Calculated properties

## tetragonal Ta₇Ru (I4/mmm, no. 139)
vdW-DF-cx results
theoretical band gap E_g: 0.0 eV

## orthorhombic Ga₄BPAs₄ (Imm2, no. 44), (100) in-plane biaxial strain of -1%
PBE0 results
theoretical band gap E_g: 1.6 eV

## tetragonal CoPd₂Zn (P4mm, no. 99), (001) in-plane biaxial strain of -0.75%
DFT-LDA results
theoretical band gap E_g: 0.0 eV

## tetragonal Ti₂Ni₄CdGa (P4/mmm, no. 123)
MS1 results
theoretical band gap E_g: 0.0 eV

## rhombohedral TlCu₂BiCl₆ (R-3, no. 148)
HSE06 hybrid DFT results
theoretical band gap E_g: 3.4 eV

## rhombohedral HgGa₄As₄S (R3m, no. 160), (10-10) in-plane biaxial strain of -2.4%
HSE06 hybrid DFT results
theoretical band gap E_g: 1.3 eV

## K6AsBi (P-6m2), +1% biaxial strain in the (10-10) plane, other dimensions held
DFT-LDA results
theoretical band gap E_g: 0.0 eV

## monoclinic Fe₅Ni₆Sn (C2/m, no. 12)
HSE06 hybrid DFT results
theoretical band gap E_g: 0.0 eV